DFT results

crystal & symmetry & functional & V/N [Å³/atom] \\
\hline
rhombohedral PtAuPb$_2$ & #166 & GGA-PBEsol & 24 \\